## Sr-doped, O-deficient tetragonal Hf₀.₅Zr₀.₅O₂ (P42/nmc) with Sr on 3.12% of cation sites and compensating vacancies on 1.56% of O sites, lattice-matched to the polar phase's (001) plane under -2% biaxial strain, own minimum-energy orientation, cation disorder from a single Zr₁₆Hf₁₅SrO₆₃ SQS
r2SCAN meta-GGA results
remark: not checked against measurements; the tetragonal cell is distorted, and is tetragonal only on average
average high-frequency dielectric constant ε∞: 4.83

## 5-layer stack of BN in Ab Ca Bc Ca Ac stacking, stacking notation starts at the bottom, capitals mark anions
r²SCAN+rVV10 results
remark: not checked against measurements
conduction band minimum at M relative to the top vacuum level: -1.204 eV
CBM weight on layer 1 from the bottom: 15 %
CBM weight on layer 2 from the bottom: 21 %
CBM weight on layer 3 from the bottom: 24 %
CBM weight on layer 4 from the bottom: 26 %
CBM weight on layer 5 from the bottom: 14 %

## Ir(CH₂CHCH₂)(CO)₃* + H* → Ir(CO)₃* + CH₃CHCH₂* on the Si-terminated IrSi(011) surface (b < a < c)
harmonic transition-state theory on r²SCAN+rVV10//rev-vdW-DF2 results
remark: the same calculation in rev-vdW-DF2 missed its lab check on barriers; a much lower path may exist; DFT didn't follow the whole path
log10 of the forward rate constant in site⁻¹ s⁻¹ at 200 °C and unit coverages: -7.8
log10 of the forward rate constant in site⁻¹ s⁻¹ at 300 °C and unit coverages: -4.1
log10 of the forward rate constant in site⁻¹ s⁻¹ at 400 °C and unit coverages: -1.6
log₁₀(k_−1/s⁻¹), reverse step, per site with θ = 1 for each reacting adsorbate, T = 300 °C: -11.2

## polar Pca2₁ phase of Hf₀.₅Zr₀.₅O₂ with 3.12 cat.% Sc and 3.12 cat.% P, zero stress, single Hf₁₅Zr₁₅ScPO₆₄ SQS, single domain, axis 1 ∥ long axis, axis 3 ∥ P (fluorite reference)
r²SCAN+rVV10 results
remark: not checked against measurements
e33 piezoelectric coefficient: -1.36 C m⁻²
e31 piezoelectric coefficient: -1.72 C m⁻²
e32 piezoelectric coefficient: -1.62 C m⁻²
e15 piezoelectric coefficient: -0.21 C m⁻²
e24 piezoelectric coefficient: 0.65 C m⁻²

## reaction CrI(g) → Cr(g) + I(g)
CCSD(T)//ωB97X-D3(BJ) results
remark: not checked against measurements; includes a large, rough spin-orbit shift
energy required to break the bond at T = 0 K: 2.65 eV

## wurtzite Al₀.₆₇Sc₀.₃₃N with 8.33% La on the cation sublattice, film orientation (0001), -3% biaxial strain, Al₂₈Sc₁₆La₄N₄₈ simulation cell, one quasi-random structure
r²SCAN+rVV10 results
calculated density: 3.935 g/cm^3
effective IR-active phonon frequency for E ⊥ c: 548 cm⁻¹
effective polar phonon frequency (∥ c): 475 cm⁻¹

## Cu in place of one Al atom 4.4 Å below the Al/Ir-terminated IrAl(110) surface
RPBE on rescaled rev-vdW-DF2 geometries results
remark: the same calculation in rev-vdW-DF2 missed its lab check on pure metals
substitutional energy of Cu at the Al site (μ_Cu and μ_Al from the pure solids): 2.01 eV

## gas-phase reaction Si(CH3)3(NHSi(CH3)3) + Si(NH2)4 → Si(CH3)3(NH2) + Si(CH3)3(NHSi(NH2)3), second reactant: a molecular model of an amino group; surface modeled: silicon nitride
ωB97X-D3(BJ) results
molar reaction entropy ΔrS at T = 298 K and p = 1 bar: 22.5 J/(mol K)
ΣZPE(products) − ΣZPE(reactants): -1.1 kJ/mol

## bare (0001) face of beta-Si₃N₄, C atom (bonded to 3 H and C) of intact adsorbed EtSH, θ = 0.67 nm⁻²
r²SCAN on r²SCAN+rVV10 geometries results
remark: the surface is metastable, as it has a lower form; at best metastable, as a reacted form is lower
ground-state q_Bader(C): 0.01 e
atoms-in-molecules (AIM) charge on C with the core vacancy present and its charge counted: -1.11 e
number of electrons gained by the adsorbate on core-hole formation from Bader analysis, which overestimates the charge transfer: 0.14

## HfO2 [Pca21], vacancy of Hf next to a vacancy of O, charge -3, spin 1/2, on the O site with 3 Hf at a mean 2.10 Å, about C1 symmetry, nucleus: O with 4 Hf at 2.12 to 2.24 Å, 2.24 Å from the atom with the most spin
DD-PBE0 on HSE06 geometries results
remark: the electron may be partly the host's own
¹⁷O hyperfine coupling (Axx + Ayy + Azz)/3: -15.5 MHz
¹⁷O anisotropic HFCC A_aniso (A∥ = A_iso + 2A_aniso): -1.37 MHz
¹⁷O CQ: -1.40 MHz
net spin within the atom's Voronoi cell: 0.013 electrons

## bare (111) face of copper, reaction [C6H5N]H* + SiH3(NiPr2) → [C6H5N]SiH3* + HNiPr2 (SiH3(NiPr2) = (diisopropylamino)silane) at a full inhibitor layer of aniline (bound by aniline → C6H6N* + ½ H2; 5.4 per nm²), less one molecule per cell,, surface cell area 1.48 nm², p = 10 Pa
transition-state theory on optB88-vdW//r²SCAN+rVV10 results
remark: not checked against measurements; a higher saddle may lie on the way; an unconfirmed saddle; other bonds change too; with estimated vibrations
log10 of the net rate per site in s⁻¹ at 150 °C, for this reaction in the absence of competing ones: -18.1
log10 of the net rate per site in s⁻¹ at 250 °C, for this reaction in the absence of competing ones: -14.9
log10 of the net rate per site in s⁻¹ at 350 °C, for this reaction in the absence of competing ones: -12.7

## model 3 of the SiO₂/Si(001) interface, Si atom (bonded to 3 Si at 2.31 to 2.38 Å; 0.0 Å from the defect's centre; 0.7 Å into the Si from the interface) at a Si dangling bond (backed by three Si, a centre of the Pb family) (charge -1; 0.7 Å into the Si from the interface) in a stack
HSE06 hybrid DFT results
remark: one small model of the interface
ground-state Si partial charge from intrinsic atomic orbitals: -0.32 e

## elementary step cyclo[CH(SiI₂)CHCHCHCH]* ⟶ cyclo[CH(SiI)CHCHCHCH]* + I* on the Si-terminated (111) facet of TiSi₂ in the C54 structure
harmonic transition-state theory on RPBE//rev-vdW-DF2 results
log10 of the forward rate constant in s⁻¹ at 200 °C: 12.2
log10 of the forward rate constant in s⁻¹ at 300 °C: 12.2
log10 of the forward rate constant in s⁻¹ at 400 °C: 12.2
log₁₀(k_−1/s⁻¹), reverse step, per site with θ = 1 for each reacting adsorbate, T = 300 °C: 9.3

## Lu3Ni7B2 [P63/mmc], r2SCAN structure
r²SCAN+SOC + Boltzmann transport with a constant mean free path results
remark: not checked against measurements
transverse orbital magnetoresistance Δρ/ρ at Bλ = 100 T nm (averaged over three axes): 2.4 %
transverse orbital magnetoresistance Δρ/ρ at Bλ = 1000 T nm (averaged over three axes): 56 %
orbital Δρ/ρ (B ∥ I, three-axis average, Bℓ = 100 T nm): 0.90 %
orbital Δρ/ρ (B ∥ I, three-axis average, Bℓ = 1000 T nm): 17 %

## Hf₀.₅Zr₀.₅O₂, polar orthorhombic phase (Pca21), lattice-matched to the polar phase's (111) plane under +1% biaxial strain, own minimum-energy orientation, cation disorder from a single Hf₁₆Zr₁₆O₆₄ SQS
r²SCAN+rVV10 results
remark: not checked against measurements
film energy relative to the polar orthorhombic phase (Pca2_1) film: 0.0 meV per formula unit

## amorphous InGaZnO4 of low density (5.24 g/cm³), In atom (neighbours O at 2.11, 2.14, 2.16, 2.17, 2.25 and 2.30 Å; nearest metal Zn at 3.06 Å; 2.96 Å from the defect) at interstitial H (charge 0; as H on metal; nearest metals Zn at 1.8 Å, In at 2.7 Å, In at 3.0 Å, Zn at 3.4 Å and Zn at 3.5 Å)
HSE06 on r²SCAN geometries results
remark: a learned potential made the glass; this form is never the stable one in HSE06
site-projected s spin magnetisation (PAW sphere): -0.001 electrons
p contribution to the atom's net spin in its projector augmented-wave (PAW) sphere: -0.002 electrons
l = 2 spin population in the atom's PAW augmentation sphere: 0.000 electrons

## amorphous Cu65Si35, melt-quenched
DFT (PBEsol) results
remark: a learned potential made the glass
min. Si–Si NN distance: 2.31 Å
shortest Si–Cu distance: 2.27 Å
min. Cu–Cu NN distance: 2.36 Å

## zincblende AlSb, Feᵢ
DD-RSH-CAM results
remark: a lower state may be missing; spin-orbit coupling matters here, and is left out; not converged with the cell's size; less sure for a partly filled d or f shell; this method missed its lab check
double donor level (1+/2+) above Ev: 0.64 eV
double donor level (1+/2+) below Ec: 1.15 eV

## Ru [P63/mmc], free-standing 0.49 nm diameter [0001] nanowire, 6 atoms per repeat
PBEsol on rescaled r²SCAN geometries results
highest atom-resolved magnetic moment: 0.27 μB
net magnetic moment per 6-atom cell (sum of atomic moments): 1.62 μB

## the gas-phase dissociative electron attachment e⁻ + Ru(OH)2 → Ru(OH)⁻ + OH
PBE0-D3(BJ)//ωB97X-D3(BJ) results
remark: not checked against measurements; a ground state's spin is unsure
thermochemical threshold Eth(0 K): 3.05 eV

## cleavage of free SO(OH)₂⁺ into SO(OH) and OH with the charge remaining on SO(OH), parent molecule: sulfurous acid
ωB97M-V//ωB97X-D3(BJ) results
remark: not checked against measurements
ΔE_diss(0 K): 1.56 eV

## tetragonal rutile O₂Sn, Bi_Sn, charge -1, atom: O with 2 Sn at 2.00 to 2.01 Å and 1 Bi at 2.27 Å, 2.3 Å from the defect
PBEsol ΔSCF on r²SCAN geometries results
remark: such values missed their lab check
O 1s XPS chemical shift relative to the defect-free host: -0.88 eV

## a-Al₂O₃ on a-SiO₂, Si atom (bonded to 3 O at 1.63 to 1.71 Å and 1 Al at 2.39 Å; 1.5 Å from the defect's centre; 0.3 Å into the amorphous Al2O3 from the interface) at an O vacancy (charge 0; 0.6 Å into the amorphous Al2O3 from the interface) in a stack
PBEsol ΔSCF on HSE06 geometries results
remark: atoms' shifts narrowly missed their lab check; one small model of the interface; the frozen core made Si's shifts 12% too large in test molecules; includes this model's interface dipole
Si 2p BE shift (reference: mean peak position inside the amorphous SiO₂, defect absent): -1.63 eV
Si 2p initial-state shift with respect to the average binding energy in the interior of the amorphous SiO₂ without the defect: -0.93 eV
core-hole relaxation contribution to the Si 2p chemical shift vs. the defect-free a-SiO₂ interior average: -0.70 eV

## gas-phase negative ion formation via e⁻ + RuClBr₃ → RuClBr₂⁻ + Br
B2GP-PLYP-D3(BJ)//ωB97X-D3(BJ) results
remark: not checked against measurements
thermochemical threshold Eth(0 K): -1.30 eV

## polar orthorhombic (Pca21) ZrO2, (011) film at -2% biaxial strain
DFT-LDA results
remark: not checked against measurements
mean static dielectric constant at fixed strain: 23.7
through-thickness static dielectric constant at fixed strain: 25.4
average high-frequency dielectric constant ε∞: 5.51
static dielectric constant along the long a axis at fixed strain: 20.0
ε22(0), electronic plus ionic, at fixed strain: 25.8
static k value along the polar c axis at fixed strain: 25.4

## single H trapped at an O vacancy in amorphous In–Zn–O with an In:Zn cation ratio of 1:2, Fermi level at the conduction-band minimum, relative to ½O₂ and ½H₂
DD-PBE0 results
remark: a learned potential made the glass; not checked against measurements
formation energy standard deviation among defect sites, charge +1: 0.27 eV

## amorphous SiO2 with 4.1 OH per nm², band of the bend of SiH bonded to two Cl and O (mixed with the skeletal bend at SiH bonded to two Cl and O; the higher in wavenumber of 2 such; one mode per cell) at the reacting site before the step O-SiHCl2* + H2O → O-SiHCl(OH)* + HCl (earlier: SiHCl3 binds at O-H and loses Cl as HCl), 1.5 nm² cell
r²SCAN+rVV10 results
remark: such values missed their lab check in r2SCAN+rVV10; one small patch, and a learned potential made the glass
ν̃_harm: 850 cm⁻¹

## amorphous In-Ga-Zn oxide (In:Ga:Zn = 2:1:1), In atom (with a share of the trapped electrons; neighbours O at 2.13, 2.24, 2.27 and 2.35 Å; nearest metal Zn at 2.73 Å; 3.96 Å from the defect) at interstitial H (charge -1; as a hydroxyl; nearest metals Ga at 2.4 Å, In at 2.7 Å, In at 2.9 Å, Zn at 2.9 Å and In at 3.1 Å)
HSE06 on r²SCAN geometries results
remark: such values missed their lab check, which had only other elements; a learned potential made the glass; the structure isn't a minimum in HSE06; it may ionize in a larger cell; metals trap two of the electrons, and in HSE06 such forms are almost never as stable as charge +1; includes a lasting rearrangement of the glass
C_Q (e²qQ/h) of ¹¹⁵In: -291 MHz
quadrupolar asymmetry parameter ηQ: 0.32

## gas-phase reaction SnCl2(NH3) → SnCl2 + NH3
PBE0-D3(BJ) results
remark: not checked against measurements
DH_298 (bond dissociation enthalpy): 90.7 kJ/mol
ΔS of reaction at T = 298 K and p = 1 bar: 131 J/(mol K)

## B2 LuZn, cell and coordinates from the r²SCAN meta-GGA
r²SCAN+SOC results
mean Fermi velocity vF: 5.99 ×10⁵ m/s

## gas-phase dissociative electron attachment e⁻ + RhMe3 → RhMe2 + CH3⁻
r²SCAN-D4//ωB97X-D3(BJ) results
remark: not checked against measurements
thermochemical threshold Eth(0 K): 2.58 eV

## gaseous Ga(AsH3)⁻, triplet, anion of: (arsine)gallium
ωB97X-D3(BJ) results
charge on the Ga atom from Hirshfeld population analysis (HPA): -0.78 e
Hirshfeld charge on the arsine ligand: -0.22 e
Hirshfeld spin density on Ga: 1.52
Hirshfeld spin population on the arsine ligand: 0.47